First-principles data

Crystal & Space group & System & Functional & Remark & Oxygen adsorption energy ΔE$_{ads}$ per adatom (referenced to ½ O$_2$, negative if favorable, without zero-point correction) [eV] \\
\hline
tetragonal TaAs (tantalum monoarsenide) & I4$_1$md, tetragonal & free-standing 1.17 nm thick (001) film, 8 atomic layers, unlike faces with the top one Ta-terminated, with 8.4 O atoms/nm² adsorbed in an ordered layer on the top face & RPBE on rescaled r2SCAN geometries & not checked against measurements & -4.34 \\